First-principles data

[r2SCAN meta-GGA] PtIBrCl (space group C2): excess enthalpy over a mechanical mixture of C2/c PtI2Br and C2/c PtBrCl2 = -3.333 meV/atom
[DFT (PBEsol)] Pt2I3Br2Cl (space group P1): excess enthalpy over a mechanical mixture of C2/c PtI2Br and C2/c PtBrCl2 = 2.118 meV/atom